Simulation summary

Formula & Symmetry & Case & Functional & Remark & Result \\
\hline
HZO & P-1 & Cd incorporated on the Hf sublattice, ordered alloy, chemical potentials referenced to the elemental phases & HSE06 & a hybrid suits this metal reservoir poorly; not checked against measurements & energy of defect formation with the Fermi level at the gap centre 8.42 eV; most stable charge state with the Fermi level at midgap -2 e; formation energy in the 0 charge state with the Fermi level at the valence band maximum 11.20 eV; formation energy in the -2 charge state with the Fermi level at the valence band maximum 13.87 eV \\
gas-phase ion-pair formation e⁻ + Ga(NH2)(NHtBu)2 → Ga(NHtBu)2⁺ + NH2⁻ + e⁻ & - & - & B2GP-PLYP-D3(BJ)//ωB97X-D3(BJ) & not checked against measurements & reaction threshold energy from thermochemistry at 0 K 8.89 eV \\
β-silicon nitride & - & B-Hf pair (B$_{\mathrm{Si}}$–Hf$_{\mathrm{Si}}$), charge 0, spin 1/2, about Cs symmetry, nucleus: N with 3 Si at 1.75 to 1.76 Å, 2.82 Å from the atom with the most spin, mean of 2 alike & HSE06 & - & atomic p spin population ρ$_p$ (PAW sphere) 0.058 electrons \\
aqueous cleavage of the Ga-O bond of [Ga(OH)3-OSi(OH)3]⁻ (a cluster model of a silicate of Ga) by HF with H3O⁺ & - & route starting with metal binding of the new group, in 1 M pre-associated etchant with 3 extra explicit solvent waters & PBE0-D3(BJ)/SMD//B3LYP-D4 & this method missed its lab check; the change with temperature is unreliable; the metal has fewer neighbors than in many solids, so may react far more easily than its film; the metal may hold too few waters; ωB97M-V's barriers on metals are below measured ones; forms with a further bridge, which can be much lower, were left out & log10 of the pseudo-first-order Eyring rate constant per bond in s⁻¹ at 80 °C and 1 mol/L preassociated etchant 9.2 \\
La_Zr in the TiN(001)/a-ZrO$_2$/TiN(001) stack with 5.2 excess O per nm² & - & distance to the outermost electrode plane 2.7 Å, interface 1, neighbours: 1 N, 6 O, sheet density 8.6×10¹³ cm⁻² & r²SCAN & one site in one model; only its sign was checked against measurements & change in n-type Schottky barrier height, ΔSBH_n (positive with rising EWF) 0.07 eV \\
gaseous chlorine trifluoride (ClF3) & - & Cl atom (bonded to 3 F), single molecule in vacuum & all-electron r²SCAN ΔSCF on r²SCAN+rVV10 geometries & - & Cl 2p3/2 core-electron binding energy shift (ΔCEBE) relative to Cl bound to H in an isolated HCl molecule 5.20 eV \\
α-cristobalite SiO$_2$(101) with a single-silanol density of 4.9 nm⁻² & - & band of the Si-O stretch of OH bonded to Si (mixed with the bend of OH bonded to Si; motion of the slab's own bonds; 6 modes per cell) at the reacting site before the step O-H* + SiMe2(NMe2)2 → O-SiMe2(NMe2)* + HNMe2, cell area 1.6 nm² & PBEsol & not checked against measurements & infrared band strength per cell for out-of-plane polarisation 380 km/mol \\
the reaction Ru(dmpd)2* → Ru(CH3C(CH)CHC(CH2)CH3)(dmpd)* + H* on Ru(0001) precovered with 10.1 H per nm² & - & 1.59 nm² cell, dmpd: 2,4-dimethylpentadienyl & RPBE//rev-vdW-DF2 & the search may have missed a lower arrangement of the layer & ΔΔE_TS (covered − clean, each vs. gas phase) 0.40 eV \\
isolated Ti adatom on Cu(111) under 3% biaxial compressive strain & - & - & r²SCAN+rVV10 & - & d$_{TS}$(ad–Cu), shortest, lowest-barrier hop 2.45 Å; vertical distance above the clean surface's outermost atom at the saddle of the minimum-barrier hop 1.93 Å; q$_{Bader}$ at the saddle point of the easiest hop 1.00 e; abs(μ$_{spin}$) on the adatom (Hirshfeld, easiest-hop saddle) 1.90 μ_B \\
P42/nmc-phase HfO$_2$ whose cation sites are 6.25% Sc and whose O sites are 1.56% vacant, the vacancies compensating the dopant & - & epitaxial constraint: polar phase (001), biaxial strain -2%, orientation of lowest energy for this phase, 1 SQS, Hf$_{30}$Sc$_2$O$_{63}$ & r²SCAN & the same calculation in r2SCAN+rVV10 missed its lab check & relative energy with respect to the ferroelectric Pca2_1 film 56.8 meV per formula unit \\
amorphous In-Zn-O with In:Zn = 2:1 & - & O atom (bonded to 2 In and 2 Zn; 3.91 Å from the defect) at an O vacancy holding two H (charge +2; as one H on metal and a hydroxyl; the missing O was bonded to 4 In; nearest metals In at 2.1 Å, In at 2.3 Å, In at 2.3 Å, In at 2.7 Å and Zn at 3.7 Å) & r²SCAN & not checked against measurements; a learned potential made the glass; without the cell's charged background, about 0.2 eV higher per unit of positive charge; with the core hole its sign may differ & initial-state oxygen 1s core-electron binding energy minus its mean value in the film without defects 0.52 eV; O 1s binding energy shift without final-state effects, relative to the same atom in the absence of the defect -0.04 eV \\
the reaction Ru(chd)(CO)* → Ru(chd)* + CO* on Al/Ru-terminated RuAl(110) & - & chd: 1,3-cyclohexadiene & optB88-vdW//rev-vdW-DF2 & this method puts whole depositions too far uphill & energy of reaction with all species adsorbed separately -0.21 eV \\